{"compound": "W(110) on Si-ended W5Si3(110) (W5Si3 structure)", "method": "r2SCAN+rVV10", "work of separation (WoS) [J/m²]": 4.36, "Wad (capped at 2γ_metal) [J/m²]": 4.36, "Young's contact angle [degrees]": 83, "separation between the metal and substrate slabs [Å]": 1.86}
{"compound": "RhGe on top of AlGaSb₂(110)", "method": "r2SCAN with HSE06 band edges", "remark": "this method failed a lab check: a barrier's change between two contacts on one III–V crystal; this method failed a lab check: a barrier's change between two nitrides or other such compounds on Si or Ge", "Ec − EF at the interface [eV]": 0.55, "EF − Ev at the interface [eV]": 0.29}